Calculated properties

DFT (PBEsol) gives interstitially dissolved O at the [1-10] symmetric tilt Σ3 (112) grain boundary in CsCl-type RuAl (one impurity atom per 0.87 nm²) (remark: not checked against measurements) a ΔE_seg for the preferred segregation site, vs an interstitial site in bulk RuAl (<0 = bound) of -0.58 eV.